Computed values

crystal & symmetry & case & theory & remark & result \\
\hline
cubic BAs & No. 216 & interstitial Ti & DD-RSH-CAM & a lower state may be missing; less sure for a partly filled d or f shell; a charge may not be stable; this method missed its lab check & double donor level (+/2+) above E$_v$ 0.27 eV; double donor level (+/2+) below E$_c$ 1.52 eV \\
NbAu$_2$ & No. 191 & - & LAK & not checked against measurements; the lattice has imaginary phonons at 295 K in one or more functionals & ballistic conductance per unit area across the (0001) plane 0.599 ×10¹⁵ S/m²; ballistic conductance per unit area across the (10$\bar{1}$0) plane 0.262 ×10¹⁵ S/m²; ballistic conductance per unit area across the (11$\bar{2}$0) plane 0.268 ×10¹⁵ S/m²; ballistic conductance per unit area across the (10$\bar{1}$1) plane 0.548 ×10¹⁵ S/m²; direction-averaged specific Sharvin conductance 0.430 ×10¹⁵ S/m² \\
an isolated pair of neutral Ga and I atoms & - & lowest electronic state found, head-on collision, by centre-of-mass energy & scalar-relativistic r²SCAN & not checked against measurements & minimum interatomic separation R$_{min}$ in a collision at 1000 eV 0.652 angstrom; minimum interatomic separation R$_{min}$ in a collision at 3000 eV 0.464 angstrom \\
reaction Mo((CH3)3CN)2Cl2* + B* → Mo((CH3)3CN)2Cl* + BCl* on Mo(110) & - & - & harmonic transition-state theory on r²SCAN+rVV10//rev-vdW-DF2 & the same calculation in rev-vdW-DF2 missed its lab check on barriers; the barrier may be far too high, as the path may not begin at the reactant's lowest pose & lg(k$_f$/s⁻¹) at 200 °C, site-normalised, unit coverages 1.3; lg(k$_f$/s⁻¹) at 300 °C, site-normalised, unit coverages 3.2; lg(k$_f$/s⁻¹) at 400 °C, site-normalised, unit coverages 4.6; log10 of the reverse reaction rate per site in s⁻¹ at unit coverages and 300 °C 8.0 \\
surface reaction HCHO_ads → CH$_2$_ads + O_ads on single-crystal Rh(211) & - & - & rev-vdW-DF2 & not checked against measurements & reaction energy relative to isolated adsorbed species, without coadsorbate interactions -0.28 eV \\
In-Ga-Zn oxide (amorphous, 1:3:6 metal atomic ratio) & - & O atom (bonded to 1 Ga and 3 Zn; 2.76 Å from the defect) at an O vacancy (charge +2; the missing O was bonded to 2 Ga and 2 Zn; nearest metals Zn at 2.4 Å, Ga at 2.4 Å, Zn at 2.5 Å, Ga at 3.0 Å and Zn at 3.1 Å) & DFT-r2SCAN & such values missed their lab check; a learned potential made the glass; the sign means little, as η is near 1 & ¹⁷O quadrupole coupling constant (C_Q) -2.98 MHz; EFG asymmetry parameter η 0.92 \\
Si(110) surface with all other surface sites capped by H & - & reaction Ge2H6(g) → GeH3* + GeH3* (dissociative adsorption; GeH3 goes to the Si atom and GeH3 to the Ge atom) at two bonded surface atoms (bare Si and bare Ge), A = 1.25 nm² per surface cell & r²SCAN+rVV10 & this method missed its lab check on barriers & activation energy from the adsorbed state 0.54 eV; TS energy vs. separated reactants 0.01 eV; maximum uphill energy along the reaction pathway, from any state to any later one 0.54 eV \\
amorphous In-Ga oxide (In:Ga = 1:2) & - & Ga atom (bonded to 4 O; 3.42 Å from the defect) at an O vacancy holding one H (charge -1; as H on metal; the missing O was bonded to 2 In and 1 Ga; nearest metals Ga at 1.5 Å, In at 2.0 Å, In at 2.4 Å, Ga at 3.0 Å and Ga at 3.4 Å) & DFT-r2SCAN & such values missed their lab check; a learned potential made the glass; metals trap two of the electrons, and in HSE06 such forms are almost never as stable as charge +1 & quadrupole interaction constant C_Q of the ⁷¹Ga nucleus -18.9 MHz; EFG asymmetry parameter η 0.57 \\
AlN(10-10), with one NH2 on each top Al and one H on each top N & - & band of the rock of CH3 bonded to N (mixed with the Hf-N stretch of N bonded to two C and Hf; the 3rd highest in wavenumber of 3 such; one mode per cell) at the reacting site after the step N-H* + Hf(NMe2)4 → N-Hf(NMe2)3* + HNMe2, 0.9 nm² cell & r²SCAN+rVV10 & not checked against measurements; noisy force constants; the product may have lower forms & infrared intensity per cell for polarization perpendicular to the surface 4.8 km/mol \\
gas-phase oxidative addition RhCp(CO) + CH3OH → RhH(CH3O)Cp(CO) & - & - & r²SCAN-D4//ωB97X-D3(BJ) & the same calculation in ωB97M-V missed its lab check on activation energies & singlet TS enthalpy relative to isolated reactants (T = 298 K) -28.3 kJ mol⁻¹ \\
bare W(110) & - & reaction C2F3O* → CF3* + CO* at a full inhibitor layer of CF3COOH (bound by CF3COOH → C2OF3* + O* + ½ H2; 3.4 per nm²), 1.48 nm² cell & transition-state theory on optB88-vdW//r²SCAN+rVV10 & r2SCAN+rVV10 missed its lab check on layers' densities and losses; faster ways of decomposing weren't searched; the product can fall back, so it assumes a further step that takes 1 s; the products may lie far above their lowest places & log10 of the net rate per site in s⁻¹ at 150 °C, ignoring competing reactions -13.1; log10 of the net rate per site in s⁻¹ at 250 °C, ignoring competing reactions -10.6; log10 of the net rate per site in s⁻¹ at 350 °C, ignoring competing reactions -8.9; log10 of the net rate per site in s⁻¹ at 450 °C, ignoring competing reactions -7.7 \\
amorphous HfO$_2$ with 6.7 OH/nm² & - & reaction O-H* + HfCp2Me2 → O-Hf(C5H5)2Me* + CH4 (HfCp2Me2 = bis(cyclopentadienyl)dimethylhafnium) at a full inhibitor layer of (dimethylamino)trimethylsilane (bound by SiMe3(NMe2) + H* → SiC3H9* + C2H7N; 2.5 per nm²), A = 1.19 nm² per cell & HSE06-D3(BJ)//r²SCAN+rVV10 & not checked against measurements; one patch of a glass that a learned potential made & apparent activation energy relative to the separated reactants 1.35 eV; activation barrier from the adsorbed state 2.22 eV; ΔE‡ shift of the TS level by the inhibitor (inhibited − uninhibited, best site on each) 1.83 eV; ΔE$_r$ for forming the adsorbed products from the non-interacting reactants -0.86 eV; reaction energy to the fully separated products, referenced to the separated reactants -0.70 eV \\
Se-substitutional Pt in freestanding ML 2H-WSe$_2$ & - & - & dielectric-dependent range-separated hybrid r²SCAN & - & favoured charge state q for E$_F$ in the middle of the gap 0.00 e; highest accessible stable charge state q 0.00 e; lowest thermodynamically stable charge state -1 e \\
amorphous Al$_2$O$_3$ with 7.2 OH groups/nm² & - & surface Al atom (bonded to 5 O, and to O of the adsorbate; 2.0 Å below the adsorbate-free surface's top heavy atom) beside intact adsorbed butanal, at a coverage of 0.90/nm² & HSE06 ΔSCF on r²SCAN+rVV10 geometries & one small patch, and a learned potential made the glass; the surface is metastable, as it has a lower form & Al 2p3/2 CLS relative to the substrate component 0.65 eV \\
initially bare Pt(111), after adsorbing 1.2 I per nm² & - & 0.80 nm² cell & RPBE//r²SCAN+rVV10 & r2SCAN+rVV10 missed its lab check on level shifts; r2SCAN+rVV10's magnetism here may be an artefact & work function Φ 4.87 eV; Δφ vs. the unmodified surface -0.63 eV \\
amorphous In-Zn-O with In:Zn = 1:1 & - & In atom (bonded to 6 O; 3.76 Å from the defect) at an O vacancy holding one H (charge -1; as H on metal; the missing O was bonded to 3 In and 1 Zn; nearest metals In at 1.7 Å, In at 2.3 Å, In at 2.5 Å, In at 2.5 Å and Zn at 3.5 Å) & HSE06 on r²SCAN geometries & such values missed their lab check, which had only other elements; a learned potential made the glass; it may ionize in a larger cell; metals trap two of the electrons, and in HSE06 such forms are almost never as stable as charge +1 & ¹¹⁵In nuclear quadrupole coupling constant (C_Q) 248 MHz \\